{"compound": "hexagonal MgTi₂C", "space_group": "P6₃/mmc", "system": "V(Ti)[0], 32-atom cell", "method": "TM", "near-Fermi-level density of states (DOS, window half-width ≈ 0.4 eV) [states/eV per atom]": 0.768}
{"compound": "Cu5Al11", "space_group": "P4mm", "method": "TASK", "near-Fermi-level density of states (DOS, window half-width ≈ 0.4 eV) [states/eV per atom]": 0.314}
{"compound": "Rh3In", "space_group": "I4/mmm", "system": "Tl substituting for In, 1 in 8", "method": "DFT (r2SCAN)", "near-Fermi-level density of states (DOS, window half-width ≈ 0.4 eV) [states/eV per atom]": 0.985}
{"compound": "4Hb-tantalum(IV) selenide", "space_group": "P6₃/mmc", "system": "S(Se) (site 2 of 2), 1 in 32", "method": "rVV10", "remark": "doubtful: the cell isn't fully relaxed", "near-Fermi-level density of states (DOS, window half-width ≈ 0.4 eV) [states/eV per atom]": 0.571}
{"compound": "Ti2Nb4N3", "space_group": "Cm", "system": "W substituting for Nb (site 3 of 3), 1 in 12", "method": "r2SCAN+SOC", "near-Fermi-level density of states (DOS, window half-width ≈ 0.4 eV) [states/eV per atom]": 0.371}
{"compound": "rhombohedral palladium monoselenide", "space_group": "R3m", "system": "Pd(Se)[0], 30-atom cell", "method": "mBEEF", "near-Fermi-level density of states (DOS, window half-width ≈ 0.4 eV) [states/eV per atom]": 0.490}
{"compound": "tetragonal TiCoPtAl", "space_group": "I4̄m2", "method": "DFT (r2SCAN)", "near-Fermi-level density of states (DOS, window half-width ≈ 0.4 eV) [states/eV per atom]": 0.476}
{"compound": "hexagonal BaHf₃N₄", "space_group": "P6₃/mmc", "method": "DFT-PBEsol", "near-Fermi-level density of states (DOS, window half-width ≈ 0.4 eV) [states/eV per atom]": 0.257}
{"compound": "monoclinic Sr₃Pt₄Zn₄", "space_group": "C2/m", "system": "Cu(Zn) (4-fold site), 1 in 12", "method": "DFT (r2SCAN)", "near-Fermi-level density of states (DOS, window half-width ≈ 0.4 eV) [states/eV per atom]": 0.320}
{"compound": "Au4Al3", "space_group": "I4/mmm", "system": "neutral H interstitial, 35-atom cell", "method": "HSE12s", "near-Fermi-level density of states (DOS, window half-width ≈ 0.4 eV) [states/eV per atom]": 0.167}
{"compound": "hexagonal Zr₆CoSn₂", "space_group": "P6̄2m", "system": "Zr(Sn)[0], 27-atom cell", "method": "optB86b-vdW", "near-Fermi-level density of states (DOS, window half-width ≈ 0.4 eV) [states/eV per atom]": 1.058}
{"compound": "tetragonal Ta₈Al", "space_group": "I4/mmm", "system": "V(Ta)[0] (next to 1 Al and 13 Ta), 27-atom cell", "method": "v2-sregTM", "near-Fermi-level density of states (DOS, window half-width ≈ 0.4 eV) [states/eV per atom]": 0.964}
{"compound": "Ca5SbP2", "space_group": "Fmmm", "system": "S substituting for P, 1 in 8", "method": "HSEsol", "near-Fermi-level density of states (DOS, window half-width ≈ 0.4 eV) [states/eV per atom]": 0.247}
{"compound": "RhCu2Al3", "space_group": "P4/mmm", "system": "Pb substituting for Al (next to 6 Al, 4 Cu and 4 Rh), 1 in 12", "method": "optB86b-vdW", "near-Fermi-level density of states (DOS, window half-width ≈ 0.4 eV) [states/eV per atom]": 0.352}
{"compound": "tetragonal Ta₃B₂", "space_group": "P4/mbm", "system": "Fe(Ta) (12-fold site), 1 in 18", "method": "HSE12s", "near-Fermi-level density of states (DOS, window half-width ≈ 0.4 eV) [states/eV per atom]": 0.228, "DOS spin polarization near EF [%]": -0.07, "total spin magnetic moment of the cell [Bohr magnetons]": 2.674, "maximum site-projected spin moment [Bohr magnetons]": 3.345}
{"compound": "tetragonal HfIrAl₅", "space_group": "P4/mmm", "method": "r2SCAN-L", "near-Fermi-level density of states (DOS, window half-width ≈ 0.4 eV) [states/eV per atom]": 0.329}
{"compound": "cubic Ta₃Ir", "space_group": "Pm3̄n", "method": "DFT (LDA)", "near-Fermi-level density of states (DOS, window half-width ≈ 0.4 eV) [states/eV per atom]": 0.576}
{"compound": "Ti2Te3", "space_group": "R-3", "system": "I substituting for Te, 1 in 18", "method": "DFT-PBEsol", "near-Fermi-level density of states (DOS, window half-width ≈ 0.4 eV) [states/eV per atom]": 0.742}
{"compound": "TaRh3", "space_group": "R-3m", "method": "HISS", "near-Fermi-level density of states (DOS, window half-width ≈ 0.4 eV) [states/eV per atom]": 0.326}
{"compound": "tetragonal Ca₂Pd₄AlGe₃", "space_group": "P4̄m2", "method": "r2SCAN+SOC", "near-Fermi-level density of states (DOS, window half-width ≈ 0.4 eV) [states/eV per atom]": 0.491}
{"compound": "Ti3Ag2", "space_group": "I4/mmm", "system": "neutral Ti vacancy (next to 8 Ti), 25-atom cell", "method": "hybrid DFT (HSE06)", "near-Fermi-level density of states (DOS, window half-width ≈ 0.4 eV) [states/eV per atom]": 0.654}
{"compound": "hexagonal LaPt₆Ga₄", "space_group": "P6̄m2", "method": "HISS", "near-Fermi-level density of states (DOS, window half-width ≈ 0.4 eV) [states/eV per atom]": 0.322}
{"compound": "orthorhombic Ca₂Ag₅Zn₅", "space_group": "Pmmm", "system": "Y(Ca) (next to 10 Ag and 8 Zn), 1 in 4", "method": "hybrid DFT (HSE06)", "near-Fermi-level density of states (DOS, window half-width ≈ 0.4 eV) [states/eV per atom]": 0.389}
{"compound": "BaNb5O8", "space_group": "P4/m", "system": "neutral Nb vacancy (5-fold site), 28-atom cell", "method": "r2SCAN+D3(BJ)-ATM", "near-Fermi-level density of states (DOS, window half-width ≈ 0.4 eV) [states/eV per atom]": 0.214}
{"compound": "tetragonal Y₂PtAl", "space_group": "P4/mmm", "method": "DFT (r2SCAN)", "near-Fermi-level density of states (DOS, window half-width ≈ 0.4 eV) [states/eV per atom]": 0.434}
{"compound": "Ta2WMo2Si3", "space_group": "C2/c", "method": "hybrid DFT (HSE06)", "near-Fermi-level density of states (DOS, window half-width ≈ 0.4 eV) [states/eV per atom]": 0.359}
{"compound": "rhombohedral Al₄HfZr₂C₆", "space_group": "R3m", "system": "V(C)[0] (site 4 of 6), 52-atom cell", "method": "r2SCAN+SOC", "near-Fermi-level density of states (DOS, window half-width ≈ 0.4 eV) [states/eV per atom]": 0.166}
{"compound": "monoclinic Y₂NiPd₇P₄", "space_group": "C2", "system": "middle pair", "method": "DFT-PBEsol", "near-Fermi-level density of states (DOS, window half-width ≈ 0.4 eV) [states/eV per atom]": 0.441, "energy change ΔE on forming the pair from isolated defects [eV]": 0.084}
{"compound": "hexagonal Zr₄AlC₃", "space_group": "P6₃/mmc", "system": "C(Al)[0], 48-atom cell", "method": "hybrid DFT (HSE06)", "near-Fermi-level density of states (DOS, window half-width ≈ 0.4 eV) [states/eV per atom]": 0.204}
{"compound": "monoclinic Ga₄Se₃S₂", "space_group": "C2/m", "method": "MS0", "near-Fermi-level density of states (DOS, window half-width ≈ 0.4 eV) [states/eV per atom]": 0.198}
{"compound": "tetragonal HfCoAl₂", "space_group": "P4/mmm", "system": "Ti(Hf), 1 in 8", "method": "DFT (r2SCAN)", "near-Fermi-level density of states (DOS, window half-width ≈ 0.4 eV) [states/eV per atom]": 0.494, "DOS spin polarization near EF [%]": -13.11, "maximum site-projected spin moment [Bohr magnetons]": 0.860}
{"compound": "tetragonal FeIr₃Ag₂Rh₁₀", "space_group": "P4mm", "system": "middle pair", "method": "DFT-PBEsol", "near-Fermi-level density of states (DOS, window half-width ≈ 0.4 eV) [states/eV per atom]": 1.276, "DOS spin polarization near EF [%]": -4.00, "maximum site-projected spin moment [Bohr magnetons]": 3.090, "energy change ΔE on forming the pair from isolated defects [eV]": 0.428}